Simulation summary

MACE-MPA-0 (machine-learned potential) run on monoclinic NiP2 (space group C2/c) finished: ΔE_f = -0.37 eV atom⁻¹; vs experiment: formation enthalpy -129.3 kJ/mol (298 K, relative to white phosphorus)
LDA run on WGeSi (space group Cm, no. 8), +2% biaxial strain in the (001) plane, other dimensions held finished: electronic DOS in a window of about ±0.2 eV centered on the Fermi energy = 0.223 states/eV per atom